{"formula": "low-density a-InGaZnO4 model with ρ = 4.75 g·cm⁻³", "case": "O atom (bonded to 2 In and 1 Zn; 2.90 Å from the defect) at interstitial H (charge +1; as a hydroxyl; nearest metals In at 2.7 Å, In at 2.8 Å, Zn at 2.9 Å, In at 3.2 Å and In at 3.6 Å)", "xc": "HSE06 on r2SCAN geometries", "remark": "such values missed their lab check; a learned potential made the glass; includes a lasting rearrangement of the glass", "NQCC C_Q for ¹⁷O [MHz]": 5.78}